Computed values

compound; space group; case; functional; theoretical min. direct gap [eV]; measured
CdPbSeTe; P3m1; at 3 GPa; HSEsol; 0.350; -
3R-WS2; R3m; at 1.5 GPa; HSE06+D3(BJ); 2.569; WS2 (3R, R3m) at ambient pressure: smallest direct gap 2.06 eV (77 K, A exciton transition energy, exciton binding not added)
GaSF; No. 160; at 6 GPa; rVV10; 3.129; -
ZnIn2SnN4; I-4; -; revPBE0; 1.409; -
lead selenide (PbSe); No. 186; -; HSE12; 0.531; PbSe (rocksalt, Fm-3m): smallest direct gap 0.29 eV (300 K, direct)
CsMg4Bi3; No. 123; -; DFT (PBEsol); 0.649; -
AlInGaBAs4; No. 6; at 1.5 GPa; DD-r²SCANH; 1.092; -
Cs3TaO2S2; No. 44; -; PBE0-1/3; 5.359; -
Te2Se; No. 186; +3% uniaxial strain parallel to [1-100]; GW (G0W0 from r²SCAN); 0.750; -
InAl2N3; P3m1; at 1.5 GPa; BLYP; 1.210; -
Li2CdGeSe2Te2; No. 42; -1% (010) biaxial strain; M05; 2.483; -
Rb2ZnGeS4; No. 121; at the lattice parameters of Rb2ZnGeSe4; hybrid DFT (HSE06); 3.515; -